With DFT (r2SCAN), we obtain for CaFeIO6 (P312, No. 149) a magnetization M of 0.0 μB per atom.

With DFT (r2SCAN), we obtain for CaPtSi (P2_13, No. 198) a magnetization M of 0.0 μB per atom.

With DFT (r2SCAN), we obtain for B2BiLuO6 (R-3, No. 148) a magnetization M of 0.0 μB per atom.

Calculations on RbPt2Te3 (R-3m) with DFT-PBE yield a magnetization M of 0.0 μB per atom.

Calculations on LiSmO2 (C2/m) with DFT (r2SCAN) (remark: 4f moments left out) yield a magnetization M of 0.0 μB per atom.

Calculations on AuBi2Na6 (P6_3/mcm, No. 193) with DFT (r2SCAN) yield a magnetization M of 0.0 μB per atom.

Calculations on BaNaO6W2 (P4/mmm, No. 123) with DFT (r2SCAN) (remark: the magnetic order is undecided) yield a magnetization M of 0.0 μB per atom.

With DFT (r2SCAN), we obtain for Fe9Rh3Ir4 (Pm-3m) a magnetization M of 2.3 μB per atom.

Calculations on SrV2B6 (Immm) with DFT (r2SCAN) yield a magnetization M of 0.0 μB per atom.

With r2SCAN+rVV10, we obtain for BaSbO2(OH)3 (P1) a magnetization M of 0.0 μB per atom.

With DFT (r2SCAN), we obtain for Na2Li3B5O10 (I-4) a magnetization M of 0.0 μB per atom.

Calculations on Be2F8NaTl3 (P-3m1, No. 164) with r2SCAN+rVV10 yield a magnetization M of 0.0 μB per atom.

Calculations on K2O2Zn (Ibam, No. 72) with r2SCAN+rVV10 yield a magnetization M of 0.0 μB per atom.

With r2SCAN+rVV10, we obtain for Mg2ZnP2 (P-3m1) a magnetization M of 0.0 μB per atom.

With DFT (r2SCAN), we obtain for Br3CsHg (Pm-3m, No. 221) a magnetization M of 0.0 μB per atom.

With DFT (r2SCAN), we obtain for NdRhPdP2 (P4/nmm) (remark: 4f moments left out) a magnetization M of 0.0 μB per atom.